First-principles data

Compound & Space group & Case & Theory & Result \\
\hline
Zn$_{6}$Te$_{2}$S$_{3}$Se & Pmm2, orthorhombic & - & DFT (LDA) & hole effective mass (harmonic mean over directions) 0.241 m₀; ΔH$_{mix}$ relative to Zn$_{6}$S$_{5}$Se (P$\bar{4}$m2) and Zn$_{6}$Te$_{5}$Se (P$\bar{4}$m2) 42.83 meV per atom \\
hafnium germanate (HfGeO$_{4}$) & C2/m, monoclinic & - & DFT-PBE & hole effective mass (harmonic mean over directions) 2.340 m₀ \\
hafnium tin sulfide Hf$_{2}$SnS$_{6}$ & C2/m, monoclinic & sheet, 2 layers & rev-vdW-DF2 & hole effective mass (harmonic mean over directions) 0.408 m₀ \\
magnesium zinc selenide MgZnSe$_{2}$ & P3m1, trigonal & - & DFT-PBE & hole effective mass (harmonic mean over directions) 0.355 m₀; Voigt–Reuss–Hill shear modulus 19.83 GPa; Hill Young's modulus E$_{H}$ 52.56 GPa; c$_{11}$ 78.26 GPa; c$_{12}$ 38.77 GPa \\